Computed values

lead indium neptunium bromide PbIn2NpBr8 (P2/m), 237Np Mössbauer spectrum by DFT-r2SCAN -> isomer shift (IS) at the Np site relative to NpAl2 1 mm/s